Simulation summary

lead chloride (PbCl2) [#136]; GLLB-SC; hole conductivity effective mass (directional harmonic mean) 1.260 m_e
ordered Na0.5Li0.5Se [#194]; GGA-PBEsol; hole conductivity effective mass (directional harmonic mean) 0.649 m_e
CaCl2-type calcium bromide [#58]; GGA-PBEsol; hole conductivity effective mass (directional harmonic mean) 0.864 m_e
CsKAl2F8 [#115], SL with (m, n) = (1, 1); r²SCAN; hole conductivity effective mass (directional harmonic mean) 4.640 m_e